Calculated properties

Q: What does DFT-r2SCAN give for the (111) face of Y₆In₂C (space group #225) (thickness t = 5.6 Å)?
A: The work function Φ is 3.69 eV.